| Crystal | Symmetry | Method | Remark | Magnetic moment per atom [μB per atom] |
|---|---|---|---|---|
| tetragonal CsTi2Ru4As2 | I4/mmm | DFT (r2SCAN) | - | 0.0 |
| Hf7Ta2C4N5 | Fm-3m | DFT (r2SCAN) | - | 0.0 |
| rhombohedral K3SrY2Sc6Ni6Bi7Se3 | R3m | r2SCAN+rVV10 | - | 0.0 |
| rhombohedral Li4TaNb3O12 | R3 | hybrid DFT (HSE06) | - | 0.0 |
| hexagonal La3CuSiTe7 | P63 | DFT (r2SCAN) | - | 0.0 |
| monoclinic LiGa2Al3Te2Se6 | C2 | r2SCAN+rVV10 | - | 0.0 |
| orthorhombic Bi2MgS4 | Pnma | DFT (r2SCAN) | - | 0.0 |
| Sc6Pd6CuAl16 | Fm-3m | DFT (r2SCAN) | the magnetic order is undecided | 0.1 |
| PdSe | P42/mbc | hybrid DFT (HSE06) | - | 0.0 |
| hexagonal TiVZnC | P63mc | DFT (r2SCAN) | the magnetic order is undecided | 0.1 |
| tetragonal Zr5CuCd4 | P4/n | DFT (r2SCAN) | - | 0.0 |
| Sr3Bi2Al2O3 | P63 | r2SCANh | - | 0.0 |